{"compound": "amorphous phase of InGaZnO4 (3 K/ps quench)", "system": "Zn atom (neighbours O at 1.92, 1.97, 1.97 and 2.12 Å; nearest metal Ga at 2.84 Å; 5.42 Å from the defect) at an O vacancy holding two H (charge +1; as H2; the missing O was bonded to 1 In, 1 Ga and 1 Zn; nearest metals In at 2.1 Å, Zn at 2.4 Å, Zn at 2.9 Å, Ga at 3.0 Å and Ga at 3.2 Å)", "method": "LAK on r2SCAN geometries", "remark": "a learned potential made the glass; it may ionize in a larger cell; this form is never the stable one in HSE06", "s-orbital spin population in the atom's PAW sphere [electrons]": 0.002, "np↑ − np↓ within the atomic PAW sphere [electrons]": 0.001, "l = 2 spin population in the atom's PAW augmentation sphere [electrons]": 0.001}
{"compound": "Σ3 (552)/(112)[1-10] asymmetric tilt grain boundary in CsCl-type RuAl", "method": "LDA + Landauer transport", "remark": "the same calculation in r2SCAN missed its lab check on pure metals' clean boundaries; its magnetic state is unsure", "Sharvin-corrected specific resistance [fΩ m²]": 1.51, "1 − T̄ for electrons incident from the (552) grain (T̄ = mean transmission probability) [%]": 67.5, "1 − T̄ for electrons incident from the (112) grain (T̄ = mean transmission probability) [%]": 67.3, "conductance per area from the Landauer formula [×10¹⁵ S/m²]": 0.4472}
{"compound": "α-AlF3(01-12), five-coordinated site", "system": "reaction AlI* + 2 F* → Al vacancy + AlF2I(g) at a top Al atom (originally bonded to 5 F), 1.92 nm² cell", "method": "HSE06-D3(BJ)//r2SCAN+rVV10", "remark": "not checked against measurements; a state may be metastable", "energy cost of releasing the etch product from the surface into the gas phase [eV]": 4.50}
{"compound": "reaction AsOI(g) + e⁻ → AsI⁺(g) + O(g) + 2e⁻", "method": "CCSD(T)//ωB97X-D3(BJ)", "remark": "not checked against measurements", "reaction threshold energy from thermochemistry at 0 K [eV]": 13.41}
{"compound": "fluorinated m-HfO2(-111) with 18.3 F/nm²", "system": "ligand transfer F* + BCl3 → Cl* + BFCl2, which hands Cl to a top Hf atom (originally bonded to 5 F and 3 O; already with 2 Cl in place of as many F; already 2.8 Å from its original site), 1.31 nm² cell", "method": "r2SCAN+rVV10", "remark": "this method missed its lab check on barriers; a higher saddle may lie on the way; other bonds change too; the starting surface has a lower form; the surface is metastable, as it has a lower form", "energy barrier from the adsorbed state [eV]": 0.20, "overall barrier height with desorption, max(Ej − Ei) for state j after state i [eV]": 1.11}
{"compound": "gas-phase reaction between MoF6 and CH3 yielding MoF5 and CH3F by abstraction", "method": "ωB97X-D3(BJ)", "partial atomic charge (Hirshfeld) on Mo in product 1 [e]": 1.08, "C–F internuclear separation for the new bond in the second-listed product [angstrom]": 1.39, "C–F Mayer bond order in the second product (new bond)": 0.86, "Hirshfeld charge on C in the second product [e]": -0.01}
{"compound": "adsorbate layer of SiH3 on CoSi2(111) with Si termination", "system": "1.12 nm² cell", "method": "RPBE//rev-vdW-DF2", "remark": "not checked against measurements", "average formation energy per adsorbate at a coverage of 6.3 nm⁻², relative to gas-phase SiH4 and H2 [eV]": -0.10, "average formation energy per adsorbate at a coverage of 7.2 nm⁻², relative to gas-phase SiH4 and H2 [eV]": 0.01, "average formation energy per adsorbate at a coverage of 8.1 nm⁻², relative to gas-phase SiH4 and H2 [eV]": 0.14}
{"compound": "gas-phase dissociative ionization e⁻ + SH(OMe) → S(OMe)⁺ + H + 2 e⁻", "method": "B2GP-PLYP-D3(BJ)//ωB97X-D3(BJ)", "remark": "not checked against measurements", "reaction threshold energy from thermochemistry at 0 K [eV]": 11.94}